At the HSE06 hybrid DFT level, a tin atom occupying a hafnium lattice site complexed with hydrogen at an interstitial site in monoclinic HfO2 (charge 0, spin 1/2, about C1 symmetry, nucleus: H with 1 O at 0.97 Å and 1 Hf at 2.38 Å, part of the defect, 2.67 Å from the atom with the most spin) (remark: this charge is never the stable one) shows an isotropic component of the ¹H hyperfine tensor of -3.41 MHz, an electron–nuclear dipolar coupling A_dip of ¹H (A∥ = A_iso + 2A_dip) of 3.67 MHz, a net unpaired spin inside the atomic Voronoi polyhedron of 0.004 electrons and a site-projected net spin of s character (PAW sphere) of -0.001 electrons.

At the DD-PBE0 on HSE06 geometries level, a boron atom occupying a silicon lattice site complexed with hydrogen at an interstitial site in low quartz (SiO2) (charge -1, spin 1/2, about C1 symmetry, nucleus: H with 6 O at 2.21 to 2.49 Å and 2 Si at 2.37 to 2.47 Å, part of the defect and with the most spin) (remark: this charge is never the stable one) shows an isotropic component of the ¹H hyperfine tensor of 1441 MHz, an electron–nuclear dipolar coupling A_dip of ¹H (A∥ = A_iso + 2A_dip) of 3.28 MHz and a net unpaired spin inside the atomic Voronoi polyhedron of 0.828 electrons.